Compound & Symmetry & System & Theory & Lowest ω$_{opt}$(Γ) (< 0 if imaginary) [cm^-1] \\
\hline
beta-tin Si & I4$_{1}$/amd, #141 & - & r2SCAN & 131.6 \\
MoSTe & R3m, #160 & external pressure of 2 GPa & PET-OMAD-S+D3(BJ) (machine-learned potential) & 166.5 \\
InAsAl$_{2}$P$_{4}$ & P3m1, #156 & - & PET-MAD-S 1.6 (machine-learned potential) & 53.82 \\
MgGeN$_{2}$ & P3m1, #156 & +1% biaxial strain parallel to (0001) & PBEsol & 157.5 \\